Simulation summary

LiPr2OsO6 (P21/c), at 300 K | DFT-r2SCAN | cubic forces at classical thermal displacements percent of harmonic: 16 | four phonon percent of heat carrying phonons scattering: 7 | tunnelling percent of conductivity: 9
La₅Ru₃Ga₂ (No. 199) | DFT-r2SCAN | phonon energy below which half of the resistivity at 77 K lies: 8.8 meV
SrLa2Ag3 (P4/mmm) | DFT-r2SCAN | resistivity rise at 300 K: 0.34 % per K | resistivity at 77 K: 8.7 μΩ cm | resistivity of 8nm wire along best of three axes at 300 K: 39 μΩ cm | current weighted mean free path at 300 K: 3.9 nm | Drude lifetime at 300 K: 7.0 fs | electronic thermal conductivity by Wiedemann Franz at 300 K: 19 W/(m K)
MgZn₂MoN₄ (No. 121) | DFT-r2SCAN (remark: signs depend on the cell's orientation) | Pockels coefficient (r63): 3.23 pm/V | Pockels coefficient (r41): 2.48 pm/V
Cu₂Ga₂TeS₃ (No. 5) | DFT-r2SCAN (remark: signs depend on the cell's orientation) | piezoelectric stress coefficient (e14): 0.01 C/m² | piezoelectric stress coefficient (e16): 0.01 C/m² | piezoelectric stress coefficient (e21): -0.02 C/m² | piezoelectric stress coefficient (e22): -0.02 C/m² | piezoelectric stress coefficient (e23): -0.06 C/m² | piezoelectric stress coefficient (e25): 0.01 C/m²
Sr₄SbNTe (No. 63) | HSE06 + spin-orbit coupling | undoped Seebeck coefficient (a, 600 K): -288 μV/K | undoped Seebeck coefficient (a, 900 K): -191 μV/K | undoped Seebeck coefficient (b, 600 K): -44 μV/K | undoped Seebeck coefficient (b, 900 K): -108 μV/K | undoped Seebeck coefficient (c, 600 K): -224 μV/K | undoped Seebeck coefficient (c, 900 K): -169 μV/K
Cu2HgO4 (I41/a), electrons | HSE06 + spin-orbit coupling | Seebeck coefficient at 600 K (doping 1e+18 per cm³): -663 μV/K | Seebeck coefficient at 600 K (doping 1e+19 per cm³): -464 μV/K | Seebeck coefficient at 600 K (doping 1e+20 per cm³): -268 μV/K | Seebeck coefficient at 600 K (doping 1e+21 per cm³): -91 μV/K
YbMgSn (No. 189), electron transport | r2SCAN + spin-orbit coupling (remark: The undoped crystal's own electrons and holes change the coefficient by 10 μV/K or more up to 10²⁰ per cm³ at 300 K, up to 10²¹ at 600 K and up to 10²¹ at 900 K, and the second set's often at heavier doping and lower temperature too. Those values hang on the overlap, and on giving electrons and holes the same relaxation time. r2SCAN can close a real gap) | highest power factor over relaxation time (with a coefficient of at least 100 microvolt per K, 300 K): 34 ×10¹⁰ W/(m K² s)